DFT results

Al(C$_2$H$_5$)Cl(ads) on RhAl(110) with Al/Rh termination by rev-vdW-DF2 -> shortest bond from adsorbate Al to surface Rh 2.56 Å, shortest bond from adsorbate Al to surface Al 2.82 Å, shortest bond from adsorbate Cl to surface Al 2.50 Å, Al-C bond length within the adsorbate 1.97 Å, C-H bond length within the adsorbate 1.10 Å, C-C bond length within the adsorbate 1.53 Å